Computed values

smirnite (Bi2O2(TeO3)) by r2SCAN+rVV10 => mh* along the heaviest direction 4.11 m_e, splitting between the top two valence bands at the VBM 0.31 eV, minimum energy separation to the next conduction band for states near the CBM 0.95 eV, minimum splitting between the top two valence bands near the VBM 0.22 eV, energy separation between the CBM and the opposite-spin conduction band edge 0.00 eV, energy separation between the VBM and the opposite-spin valence band edge 0.00 eV
InCr3Se6 (R-3) by DFT-r2SCAN => mh* along the heaviest direction 1.26 m_e, splitting between the top two valence bands at the VBM 0.30 eV, minimum energy separation to the next conduction band for states near the CBM 0.66 eV, minimum splitting between the top two valence bands near the VBM 0.20 eV
SrSiN2 (R-3m) by DFT-r2SCAN => mh* along the heaviest direction 0.83 m_e, splitting between the top two valence bands at the VBM 1.06 eV, smallest direct gap between the first and second conduction bands near the band edge 3.09 eV, minimum splitting between the top two valence bands near the VBM 0.90 eV
La2MnPdO6 (R-3) by DFT-r2SCAN => mh* along the heaviest direction 1.00 m_e, splitting between the top two valence bands at the VBM 0.13 eV, minimum energy separation to the next conduction band for states near the CBM 0.00 eV, minimum splitting between the top two valence bands near the VBM 0.06 eV